Calculated properties

At the r²SCAN level, alpha-Li3Sb shows a calculated EP at the smallest direct gap of 1.77 eV and a calculated optical absorption edge minus bandgap of 1.47 eV. At the r²SCAN level, K3P4F3 in P2/m (gap: HSE06, wavelength: 589, thickness: 500) shows a calculated EP at the smallest direct gap of 1.98 eV. According to r²SCAN, AlInSiO4 in Pna21 has a calculated EP at the smallest direct gap of 1.96 eV. At the r2SCAN+rVV10 level, ClF in P21/c shows a calculated EP at the smallest direct gap of 0.06 eV. According to r²SCAN, Sn2GaHg3F9 in P-1 has a calculated EP at the smallest direct gap of 0.68 eV. At the r²SCAN level, AgBa2PS in P63/mmc (gap: HSE06, wavelength: 589, thickness: 500) shows a calculated EP at the smallest direct gap of 6.89 eV. At the r²SCAN level, HfSrNaSbO6 in F-43m shows a calculated EP at the smallest direct gap of 0.00 eV. At the r²SCAN level, Na2KRbTe4 in P-6m2 shows a calculated EP at the smallest direct gap of 0.00 eV. At the r2SCAN+rVV10 level, InGeSe3 in R-3 shows a calculated EP at the smallest direct gap of 0.00 eV and a calculated optical absorption edge minus bandgap of 0.64 eV. According to r2SCAN+rVV10, K2GeAs2 in Ibam has a calculated EP at the smallest direct gap of 0.18 eV and a calculated optical absorption edge minus bandgap of 0.33 eV. According to r2SCAN+rVV10, LiSbO2 in C2/c has a calculated EP at the smallest direct gap of 0.61 eV. According to r²SCAN, AgTiO5As in P21/c has a calculated EP at the smallest direct gap of 0.03 eV. At the r2SCAN+rVV10 level, Cs2K4HgS3 in R3m (gap: HSE06, wavelength: 589, thickness: 500) shows a calculated EP at the smallest direct gap of 0.07 eV. At the r²SCAN level, CaAs2O6 in P-31m shows a calculated EP at the smallest direct gap of 0.67 eV. According to r2SCAN+rVV10, VCuRb2S4 in Fddd has a calculated EP at the smallest direct gap of 0.19 eV. At the r²SCAN level, Ba3Hf2O7 in I4/mmm shows a calculated EP at the smallest direct gap of 0.00 eV. At the r²SCAN level, NbSe2Br2 in C2/m shows a calculated EP at the smallest direct gap of 0.06 eV. According to r²SCAN, InSrON in P63mc has a calculated EP at the smallest direct gap of 5.07 eV and a calculated optical absorption edge minus bandgap of 0.03 eV. According to r2SCAN+rVV10, K4BeP2 in R-3m has a calculated EP at the smallest direct gap of 0.00 eV. According to r2SCAN+rVV10, BaLiAs in P-6m2 has a calculated EP at the smallest direct gap of 3.40 eV. According to r2SCAN+rVV10, ZnCa2N2 in I4/mmm has a calculated EP at the smallest direct gap of 0.00 eV. According to r²SCAN, As8O11 in P1 has a calculated EP at the smallest direct gap of 0.49 eV. At the r²SCAN level, Na3AlP2 in Ibam shows a calculated EP at the smallest direct gap of 2.12 eV. At the r2SCAN+rVV10 level, SiC in P63/mmc shows a calculated EP at the smallest direct gap of 2.50 eV.